Calculated properties

compound  symmetry  system  theory  remark  result
GeSeS  I41/acd  -  r2SCAN+rVV10  -  volume 25.6 Å³/atom
AgCuMn2Cr2O8  Imm2  -  r2SCAN+U  -  volume 10.8 Å³/atom
MnAgAl2  P4/mmm  -  DFT-r2SCAN  -  net magnetic moment 0.00 μB/atom
CdAlGeAs$_{3}$  Pc  -  r2SCAN+rVV10  -  volume 24.2 Å³/atom
Be$_{2}$Al$_{4}$GeSiN$_{8}$  P1  -  DFT-r2SCAN  -  volume 9.6 Å³/atom
MnNi$_{2}$Bi  P-3m1  -  r2SCAN+rVV10  -  density 10.14 g/cm³; energy above competing phases 40 meV/atom; cohesive energy 4.09 eV/atom; states at Fermi level 0.55 per eV per atom
orthorhombic CaVO$_{3}$  Pnma  -  r2SCAN+U  -  formation energy -2.94 eV/atom
Li2GeIrO6  P2221  -  DFT-r2SCAN  -  density 6.33 g/cm³; energy above competing phases 42 meV/atom; cohesive energy 4.65 eV/atom
TiSbTe4  P4/mcc  -  r2SCAN+rVV10  -  formation energy -0.33 eV/atom
CdNi$_{3}$XeO$_{8}$  R-3m  -  r2SCAN+U  -  density 4.90 g/cm³; energy above competing phases 377 meV/atom
Mo$_{2}$SiO$_{7}$  C2  -  r2SCAN+rVV10  -  formation energy -2.35 eV/atom
MoMn$_{4}$Fe$_{3}$  R-3m  -  DFT-r2SCAN  -  net magnetic moment 0.00 μB/atom
Ba$_{2}$MgIrO$_{6}$  Fm-3m  -  DFT-r2SCAN  -  net magnetic moment 0.00 μB/atom
W$_{2}$MnB$_{4}$  Immm  (112) surface  DFT-r2SCAN  -  work function 4.76 eV
Mg$_{4}$TaN$_{4}$  C2/m  -  DFT-r2SCAN  the magnetic order is undecided  net magnetic moment 0.03 μB/atom
CrMoN$_{2}$  R3m  -  DFT-r2SCAN  -  shear modulus 161.8 GPa; Young's modulus 408 GPa
Cs4Cu4MgCoAlF24  P2/m  -  r2SCAN+U  -  formation energy -2.48 eV/atom
Ag$_{2}$OF  P2/m  -  DFT-r2SCAN  -  density 7.33 g/cm³; energy above competing phases 17 meV/atom; cohesive energy 3.01 eV/atom; states at Fermi level 0.07 per eV per atom
Ti$_{7}$CrAl$_{4}$N$_{4}$  P6$_{3}$mc  -  DFT-r2SCAN  -  bulk modulus 161 GPa
YWN3  R3c  -  DFT-HSE06  -  calculated least direct gap 2.60 eV
SrLa$_{2}$CoO$_{6}$  Cmcm  -  r2SCAN+U  -  calculated least direct gap 1.37 eV
K$_{3}$Nd$_{2}$Sb$_{3}$  C2/m  -  r2SCAN+rVV10  4f moments left out  net magnetic moment 0.00 μB/atom
Co$_{6}$Al$_{19}$  C2/m  -  DFT-r2SCAN  -  net magnetic moment 0.00 μB/atom
GdInO2  C2/m  -  DFT-r2SCAN  -  states at Fermi level 0.07 per eV per atom